Computed values

RuPdSb6 in C2/m
functional: r2SCAN+rVV10
mean Bader charge (Ru): -0.50 e
mean Bader charge (Pd): -0.55 e
mean Bader charge (Sb): 0.18 e

CaLaNi6Pt2B2 in P6/mmm
functional: r2SCAN
elastic constant (C11): 260 GPa
elastic constant (C12): 127 GPa
elastic constant (C13): 102 GPa
elastic constant (C33): 314 GPa
elastic constant (C44): 64.3 GPa

Ca3RhPd in Fmmm, orthorhombic
functional: r2SCAN
formation energy: -0.44 eV/atom

Ga4SnSb2Se in I-42m
functional: r2SCAN+rVV10
computed least direct gap with spin-orbit coupling: 0.23 eV

LaH2At in Pmmn
functional: r2SCAN shifted to the HSE06 gap with spin–orbit coupling
computed onset above band gap: 0.50 eV
onset of direct absorption at 10 per μm: 2.79 eV
direct absorption at 589 nm: 0.00 per μm
efficiency of an ideal solar cell 0.5 μm thick by direct absorption: 9.0 %

Li3IBr2 in Cc
functional: r2SCAN+rVV10
energy above hull: 17 meV/atom
cohesive energy: 3.14 eV/atom
density: 3.17 g/cm³
formation energy with spin-orbit coupling: -1.589 eV/atom

RbNpV2O8 in C2/m, monoclinic
functional: r2SCAN+U
sizes of spin moments (with spin-orbit coupling, Np): 1.62 μB
net spin moment (with spin-orbit coupling): 1.88 μB per formula unit

TaRh2Cu in Fm-3m, cubic
functional: r2SCAN
shear modulus: 60.9 GPa
Young's modulus: 169 GPa
Poisson ratio: 0.39
density: 13.2 g/cm³
hydrostatic bulk modulus: 249 GPa
universal anisotropy index: 6.5